At the r²SCAN+rVV10 level, the band of the Si-O stretch of OH bonded to Si (mixed with the bend of OH bonded to Si; motion of the slab's own bonds; the higher in wavenumber of 2 such; 2 modes per cell) at the reacting site after the step Hf-O-H* + SiMe3(NMe2) → Hf-O-SiMe3* + HNMe2 (earlier: HfCl4 binds at O-H and loses Cl as HCl, then H2O replaces the grafted group's Cl with OH, releasing HCl (three times)) on α-cristobalite SiO2(101) with 4.9 single silanols per nm² (1.6 nm² cell) (remark: such values missed their lab check in r2SCAN+rVV10; the product may have lower forms) shows a harmonic wavenumber of the band's lowest mode of 950 cm-1, a harmonic wavenumber of the band's highest mode of 961 cm-1, a harmonic wavenumber (as seen by a field normal to the surface) of 957 cm-1 and a harmonic wavenumber (as seen by a field parallel to the surface) of 951 cm-1.